DFT results

Calculations on Ca2Ir4LiSi3 (space group P-4m2) with DFT-r2SCAN yield an average DOS within approximately ±0.2 eV of the Fermi level of 0.315 states/eV per atom, a Hill-averaged shear modulus GH of 62.33 GPa, a VRH-averaged elastic modulus E of 164.2 GPa, an elastic modulus C11 of 239.7 GPa, an elastic modulus C12 of 99.33 GPa and an elastic modulus C13 of 115.1 GPa.
Calculations on KFeP (space group P4/nmm, no. 129) (under 1.5 GPa) with DFT-HSE06 yield an average DOS within approximately ±0.2 eV of the Fermi level of 0.244 states/eV per atom.
With vdW-DF-C09, we obtain for PbSn2ZnTe4 (space group P2/m, no. 10) (remark: doubtful: it includes the strain energy of another functional's geometry) a formation energy from the elements of -0.3 eV per atom.
Calculations on PtCo5Al6 (space group Cmmm) (at 8 GPa) with PET-OMat-S (machine-learned potential) yield a cell volume per atom of 12 Å^3/atom.